Computed values

At the r2SCAN meta-GGA level, tetragonal SnLu4GeTe2 [I-4, tetragonal] shows a heat of formation of -0.6 eV per atom.
At the r²SCAN+D3(BJ) level, the (100) surface of ScZrIn [I4mm] (4.9 Å film) shows an E_vac − EF of 3.3 eV.